At the DFT-r2SCAN level, tetragonal As2O5 (600 K) shows a median group velocity v_g of the heat carriers in the direction of maximum thermal conductivity of 2.7 km/s and a median phonon scattering time for heat-carrying modes in the direction of best heat conduction of 2.3 ps.

At the r²SCAN+rVV10 level, NbP2S6 (space group P1) (at 600 K) shows a median v_g (heat carriers, lowest-κ direction) of 1.6 km/s and a median lifetime of heat-carrying phonons along the direction of lowest thermal conductivity of 12 ps.

According to r²SCAN+rVV10, SbSBr (space group Pnma) (300 K) has a median v_g (heat carriers, lowest-κ direction) of 1.0 km/s and a median lifetime of heat-carrying phonons along the direction of lowest thermal conductivity of 10 ps.

According to r²SCAN+rVV10, NbOI3 (space group C2) (300 K) has a median group velocity v_g of the heat carriers in the direction of maximum thermal conductivity of 3.0 km/s and a median phonon scattering time for heat-carrying modes in the direction of best heat conduction of 4.3 ps.